Compound; Symmetry; Theory; Volumetric mass density [g/cm^3]; Energy above the convex hull of competing phases [meV per atom]; Density of states at the Fermi energy [per eV per atom]
InTa₃; P4/mmm, No. 123; r²SCAN; 14.58; 5; 0.49